Q: What does transition-state theory on HSE06-D3(BJ)//r²SCAN+rVV10 give for the reaction SiH3(NiPr2) → SiH3* + NiPr2* (dissociative adsorption) on bare GaAs film surface, (110) orientation (1.35 nm² cell) (remark: r2SCAN+rVV10 missed its lab check on barriers; a higher saddle may lie on the way)?
A: The log₁₀ of the first-order rate constant for reaction from the adsorbed state, in s⁻¹, at 100 °C is -4.9, the log₁₀ of the first-order rate constant for reaction from the adsorbed state, in s⁻¹, at 200 °C is -1.2, the log₁₀ of the first-order rate constant for reaction from the adsorbed state, in s⁻¹, at 300 °C is 1.2 and the log₁₀ of the first-order rate constant for reaction from the adsorbed state, in s⁻¹, at 400 °C is 2.9.

Task: estimate the r²SCAN+rVV10 result for the reaction Si2Cl6 → SiCl3* + SiCl3* (dissociative adsorption; SiCl3 = trichlorosilyl) on bare (10-10)-oriented wurtzite ZnO substrate (1.34 nm² cell) (remark: this method missed its lab check on barriers).
Answer: activation energy with respect to the adsorbed reactant 0.32 eV, ETS − E(separated reactants) -0.94 eV, barrier for the reverse reaction 2.03 eV and ΔE‡_overall, largest rise from any state to a subsequent one 0.32 eV

Task: estimate the transition-state theory on RPBE-D3(0) on r²SCAN+rVV10 geometries result for one Cl atom on free-standing graphene with a divacancy whose 4 rim atoms are replaced by N (remark: not checked against measurements; a lower site may be missing; the atom probably desorbs more easily than it passes; rough, by a factor of ten or more; no tunnelling).
Answer: log₁₀(k/s⁻¹) for through-sheet barrier crossing from the landing site at 25 °C -42.0 and log₁₀(k/s⁻¹) for through-sheet barrier crossing from the landing site at 400 °C -12.3

Task: estimate the DFT-LDA result for anatase TiO2 co-doped with 1 In on Ti and 1 Cl on O sites per 16 formula units (lowest arrangement found, stress-free, space group Pm, the ideal anatase cell's axes a ≤ b, single domain at 0 K and fixed strain) (remark: the same calculation in r2SCAN+rVV10 missed its lab check; the cell is polar, so this may be a frozen ferroelectric's response).
Answer: lowest eigenvalue of ε(0) 25.2, middle principal value of the diagonalised static permittivity tensor 69.8 and maximum principal static relative permittivity 78.9